Calculated properties

formula, space group, system, functional, strain energy [meV per atom], half-trace of the in-plane stress tensor (compression negative) [GPa]
Co4Al3Fe, P4/mmm, "+3% biaxial strain in the (100) plane, other dimensions held", EAM (force field), 15.93, 5.845